DFT results

W (space group Im-3m, #229), ordered substitutional alloy with Mo occupying 1/16 of the W sites, neutral W15Mo supercell, space group Pm-3m, uniaxial tension along [100], transverse stresses relaxed by r2SCAN -> smallest tungsten–tungsten separation at maximum stress between atoms that were neighbours at zero strain 2.8 Å, maximum W-W distance at maximum stress among pairs that are neighbors at zero strain 3.66 Å, min. W-Mo distance at max. stress (neighbors defined at zero strain) 2.82 Å, maximum W–Mo bond length at peak stress (bonds as defined in the unstrained crystal) 3.64 Å